Calculated properties

We ran hybrid DFT (HSE06) on a P interstitial defect (P$_{\mathrm{i}}$) in antimonselite (Sb$_{2}$Se$_{3}$) (remark: a lower state may be missing; this method missed its lab check) and found that its ε(3+/+) − E$_{v}$ is 0.77 eV, its E$_{c}$ − ε(3+/+) is 0.68 eV, its ε(+/-) − E$_{v}$ is 0.79 eV and its E$_{c}$ − ε(+/-) is 0.66 eV.

When a Pd interstitial defect (Pd$_{\mathrm{i}}$) in ZrSiO$_{4}$ [I4$_{1}$/amd] is calculated with DD-RSH-CAM (remark: a lower state may be missing; less sure for a partly filled d or f shell; this method missed its lab check), the ε(4+/3+) − E$_{v}$ is 1.36 eV, the E$_{c}$ − ε(4+/3+) is 6.63 eV, the ε(3+/2+) − E$_{v}$ is 2.00 eV, the E$_{c}$ − ε(3+/2+) is 6.00 eV, the ε(2+/+) − E$_{v}$ is 3.26 eV and the E$_{c}$ − ε(2+/+) is 4.73 eV.

When Sb on Se's site in free-standing monolayer GaSe is calculated with rev-vdW-DF2 (remark: such values missed their lab check), the ε(+/0) − E$_{v}$ is 0.02 eV, the E$_{c}$ − ε(+/0) is 1.84 eV, the (+1/0) transition level referenced to vacuum is -5.99 eV, the ε(0/-) − E$_{v}$ is 0.73 eV, the E$_{c}$ − ε(0/-) is 1.13 eV and the (0/-1) transition level referenced to vacuum is -5.29 eV.

We ran HISS on substitutional Al on the Ga site complexed with a Ga monovacancy (Al$_{\mathrm{Ga}}$–V$_{\mathrm{Ga}}$) in α-GaN (net spin moment: 2 μB for charge +1, 3 μB for charge 0, metastable defect configuration for charge +1) (remark: may be a broken-symmetry spin state; the spin is unsure; this method missed its lab check) and found that its ε(+/0) − E$_{v}$ is 1.23 eV and its E$_{c}$ − ε(+/0) is 2.83 eV.

We ran hybrid DFT (HSE06) on a substitutional Cd dopant (Cd$_{\mathrm{Si}}$) in c-Si (total spin moment of 2 μB in the 0 charge state and 1 μB in the -1 charge state) (remark: the spin is unsure) and found that its ε(0/-) − E$_{v}$ is 0.48 eV and its E$_{c}$ − ε(0/-) is 0.66 eV. In the lab, Si (Fd-3m) shows a defect level above the valence band of 0.55 eV (for Cd, acceptor) and a defect level below the conduction band of 0.45 eV (for Cd, acceptor).

When substitutional B on the Si site complexed with substitutional P on the Si site (B$_{\mathrm{Si}}$–P$_{\mathrm{Si}}$) in hafnon (HfSiO$_{4}$) (ground-state configuration in each charge state) is calculated with HSEsol (remark: not checked against measurements), the ε(+/0) − E$_{v}$ is 0.86 eV, the pressure coefficient of the (+1/0) transition level relative to the valence band maximum is -7 meV/GPa and the pressure dependence of the (+1/0) level depth below E$_{C}$, d(E$_{C}$ − E$_{T}$)/dP is 29 meV/GPa.

We ran r2SCAN with HSE06 band edges on substitutional Au on the Sc site (Au$_{\mathrm{Sc}}$) in ordered Sc$_{0.125}$Al$_{0.875}$N [Cm] (atomically ordered alloy) (remark: spin-orbit coupling matters here, and is left out; less sure for a partly filled d or f shell; the host's gap may be too narrow) and found that its ε(+/0) − E$_{v}$ is 1.68 eV, its E$_{c}$ − ε(+/0) is 3.67 eV, its ε(0/-) − E$_{v}$ is 2.46 eV, its E$_{c}$ − ε(0/-) is 2.89 eV, its ε(-/2-) − E$_{v}$ is 3.03 eV and its E$_{c}$ − ε(-/2-) is 2.31 eV.

When Nb on Si's site in 4H-SiC [P63mc] (in its lowest form at each charge) is calculated with hybrid DFT (HSE06) (remark: not checked against measurements), the ε(+/0) − E$_{v}$ is 2.09 eV, the pressure coefficient of the (+1/0) transition level relative to the valence band maximum is 9 meV/GPa and the pressure dependence of the (+1/0) level depth below E$_{C}$, d(E$_{C}$ − E$_{T}$)/dP is -7 meV/GPa.

When interstitial Sn in amorphous ZrO$_{2}$ (energetically preferred site of each cell, arithmetic mean over cells) is calculated with DFT (r2SCAN) (remark: not checked against measurements; a learned potential made the glass), the ε(4+/2+) − E$_{v}$ is 2.25 eV and the ε(2+/0) − E$_{v}$ is 3.36 eV.

When a Ta interstitial defect (Ta$_{\mathrm{i}}$) in rhombohedral TiBaO$_{3}$ [R3m] is calculated with r2SCAN with HSE06 band edges (remark: a lower state may be missing; spin-orbit coupling matters here, and is left out; less sure for a partly filled d or f shell; an unsure finite-size correction; the host's gap is unsure; the guest may have taken a host atom's site), the ε(5+/4+) − E$_{v}$ is 1.65 eV and the E$_{c}$ − ε(5+/4+) is 2.31 eV.

We ran DFT (r2SCAN) on substitutional C on the Si site complexed with an O monovacancy (C$_{\mathrm{Si}}$–V$_{\mathrm{O}}$) in quartz (SiO$_{2}$) [P3$_{2}$21] (net spin moment: 0 μB for charge +2, 1 μB for charge +1, metastable defect configuration for charge +2) (remark: one charge is never the lowest (negative U); this method missed its lab check) and found that its ε(2+/+) − E$_{v}$ is 2.16 eV and its E$_{c}$ − ε(2+/+) is 4.45 eV.

We ran G0W0 from r2SCAN + r2SCAN relaxation energies on substitutional Ir on the Y site (Ir$_{\mathrm{Y}}$) in trigonal YOF (remark: spin-orbit coupling matters here, and is left out; less sure for a partly filled d or f shell; a charge may not be stable; the host's gap may be too narrow; not converged with the cell's size; not checked against measurements) and found that its ε(2+/+) − E$_{v}$ is 2.62 eV.

We ran HISS on substitutional Ag on the Al site (Ag$_{\mathrm{Al}}$) in alpha-Al$_{2}$O$_{3}$ [R$\bar{3}$c] (total spin moment of 2 μB in the 0 charge state and 1 μB in the -1 charge state) (remark: this method missed its lab check) and found that its ε(0/-) − E$_{v}$ is 3.26 eV and its E$_{c}$ − ε(0/-) is 6.19 eV.

When interstitial Sn in amorphous LaAlO$_{3}$ (energetically preferred site of each cell, arithmetic mean over cells) is calculated with PBEsol on r2SCAN geometries (remark: not checked against measurements; a learned potential made the glass), the ε(4+/2+) − E$_{v}$ is 1.32 eV, the ε(2+/+) − E$_{v}$ is 2.57 eV and the ε(+/0) − E$_{v}$ is 2.58 eV.

We ran DFT (r2SCAN) on substitutional Ti on the W site (Ti$_{\mathrm{W}}$) in 2H-WSe$_{2}$ (total spin moment of 0 μB in the 0 charge state and 1 μB in the -1 charge state) (remark: the spin is unsure; this method missed its lab check) and found that its ε(0/-) − E$_{v}$ is 0.12 eV and its E$_{c}$ − ε(0/-) is 0.96 eV.

When substitutional Ce on the Ga site (Ce$_{\mathrm{Ga}}$) in ordered Ga$_{0.25}$Al$_{0.75}$P [P$\bar{4}$3m] (atomically ordered alloy) is calculated with G0W0 from r2SCAN + r2SCAN relaxation energies (remark: less sure for a partly filled d or f shell; a doubtful quasiparticle; not converged with the cell's size; not checked against measurements), the ε(+/0) − E$_{v}$ is 0.69 eV.

When substitutional C on the Se site (C$_{\mathrm{Se}}$) in ordered Mg$_{0.125}$Zn$_{0.875}$Se [F$\bar{4}$3m] (ordered alloy, 16e site, first shell of 3 Zn and 1 Mg atoms, mean neighbour distance 2.47 Å) is calculated with r2SCAN with HSE06 band edges (remark: a charge may not be stable; the host's gap may be too narrow), the ε(2+/+) − E$_{v}$ is 0.17 eV and the E$_{c}$ − ε(2+/+) is 2.33 eV.

When substitutional Pb on the Zr site (Pb$_{\mathrm{Zr}}$) in monoclinic ZrO$_{2}$ (total spin moment of 0 μB in the 0 charge state and 1 μB in the -1 charge state) is calculated with DD-r2SCAN (remark: one charge is never the lowest (negative U)), the ε(0/-) − E$_{v}$ is 3.63 eV and the E$_{c}$ − ε(0/-) is 2.38 eV.

We ran hybrid DFT (HSE06) on substitutional Te on the O site (Te$_{\mathrm{O}}$) in cubic In$_{2}$O$_{3}$ (net spin moment: 0 μB for charge +6, 1 μB for charge +5, metastable defect configuration for charge +6) (remark: it has rearranged away from the named sites; a lower state was found; one charge is never the lowest (negative U); an unsure charge correction) and found that its ε(6+/5+) − E$_{v}$ is 1.37 eV and its E$_{c}$ − ε(6+/5+) is 1.23 eV.

When substitutional Ir on the In site (Ir$_{\mathrm{In}}$) in ordered In$_{0.25}$Al$_{0.75}$As [P$\bar{4}$3m] (atomically ordered alloy) is calculated with DD-RSH-CAM (remark: spin-orbit coupling matters here, and is left out; less sure for a partly filled d or f shell), the ε(+/0) − E$_{v}$ is 0.80 eV, the E$_{c}$ − ε(+/0) is 1.46 eV, the ε(0/-) − E$_{v}$ is 1.13 eV and the E$_{c}$ − ε(0/-) is 1.13 eV.

When in-plane Te_S + V_S pair in a suspended 2H-WS$_{2}$ monolayer is calculated with r2SCAN+rVV10 (remark: such values missed their lab check), the ε(0/-) − E$_{v}$ is 1.77 eV, the E$_{c}$ − ε(0/-) is 0.20 eV and the (0/-1) transition level referenced to vacuum is -4.18 eV.

We ran r2SCAN with HSE06 band edges on a Ni interstitial defect (Ni$_{\mathrm{i}}$) in cubic Sc$_{2}$O$_{3}$ (remark: a lower state may be missing; less sure for a partly filled d or f shell; the host's gap may be too narrow) and found that its ε(2+/+) − E$_{v}$ is 3.12 eV, its E$_{c}$ − ε(2+/+) is 2.58 eV, its ε(+/0) − E$_{v}$ is 3.60 eV and its E$_{c}$ − ε(+/0) is 2.09 eV.

We ran DFT (r2SCAN) on substitutional Si on the Al site complexed with a N monovacancy (Si$_{\mathrm{Al}}$–V$_{\mathrm{N}}$) in 2H-AlN (total spin moment of 1 μB in the +1 charge state and 0 μB in the 0 charge state) (remark: this method missed its lab check) and found that its ε(+/0) − E$_{v}$ is 3.22 eV and its E$_{c}$ − ε(+/0) is 1.69 eV.

When substitutional C on the O site complexed with substitutional Sc on the Hf site (C$_{\mathrm{O}}$–Sc$_{\mathrm{Hf}}$) in monoclinic HfO$_{2}$ (ground-state configuration in each charge state) is calculated with DFT (r2SCAN) (remark: its two charges lie on unlike sites or axes; not checked against measurements), the ε(3+/2+) − E$_{v}$ is 1.87 eV, the pressure coefficient of the (+3/+2) transition level relative to the valence band maximum is -38 meV/GPa and the pressure dependence of the (+3/+2) level depth below E$_{C}$, d(E$_{C}$ − E$_{T}$)/dP is 44 meV/GPa.